First-principles data

the aqueous conversion of [Ce(OH)4(H2O)2] (distorted octahedral, singlet) to [Ce(OH)4(H2O)3] (pentagonal bipyramidal, singlet) (atom balance closed with H2O(liq)) was studied in PBE0-D3(BJ)/SMD//B3LYP-D4 with no outer waters (remark: not checked against measurements), where its standard Gibbs energy change at 25 °C equals 24.3 kJ/mol.
the aqueous conversion of [Zn(C2H3O3)(H2O)4]⁺ (octahedral, singlet, ligand bound by 1 alcohol OH and 1 carboxyl O, protonated at coordinated alcohol O) to [Zn(C2H3O3)(H2O)3]⁺ (trigonal bipyramidal, singlet, ligand bound by 1 alcohol OH and 1 carboxyl O, protonated at coordinated alcohol O) (balanced by liquid water; ligand, in any protonation state: glycolate) was studied in ωB97M-V/SMD//B3LYP-D4 with no outer waters (remark: not checked against measurements), where its standard Gibbs energy change at 25 °C equals 6.1 kJ/mol.